Simulation summary

Calculations on lithium vanadium oxide (Li3VO4) (I-42m) with r2SCAN+D3 yield a ρ of 2.74 g/cm^3 and an E_hull (compound itself excluded from the hull) of 17 meV/atom.

With r2SCAN, we obtain for uranium palladium arsenide (UPdAs) (P63/mmc) (remark: the magnetic order is undecided) a net magnetization of 0.0 μ_B/atom.

Calculations on Mg5Ag intermetallic (R-3m) with r2SCAN yield a ρ of 2.97 g/cm^3, an E_hull (compound itself excluded from the hull) of 43 meV/atom, a cohesive energy of 1.95 eV per atom and a DOS at the Fermi level of 0.29 per eV per atom.

Calculations on MgC2N4H2 (P-4) with PBE yield a net magnetization of 0.0 μ_B/atom.

With PBE, we obtain for SmRu intermetallic (Pm-3m) a B0 of 107 GPa.

With HSE06, we obtain for O3-NaScO2 an E_f of -3.0 eV per atom.

Calculations on calcium tin fluoride (CaSnF6) (Fm-3m) with r2SCAN+U yield an atomic volume of 19 A^3/atom.

Calculations on C1b MgAgAs with HSEsol yield a computed band gap Eg of 0.0 eV.